DFT results

The (100) surface plane of Np (P4/nmm) (d_slab = 11.4 Å) was studied in r²SCAN+SOC, where its vacuum work function equals 3.63 eV. AuBa2NRh (P4/mmm) was studied in HSE06, where its volume per atom equals 24.9 Å3/atom. Within HSEsol, the (100) surface plane of GaMgPd (Pnma) (d_slab = 5.8 Å) is found to have a vacuum work function of 3.67 eV. Within WC, Ni(Co) (next to 4 Co, 4 Cu and 4 Fe) in Co3Cu3Fe2 (P-4m2) (doped with 16.7% nickel) is found to have a density of states within about 0.4 eV of the Fermi energy of 0.790 states/eV per atom, a spin polarisation of the electronic states near the Fermi level of -58.31 %, a net magnetic moment of the simulation cell (spin only) of 19.61 μ_B and a maximum local spin moment of 2.683 μ_B.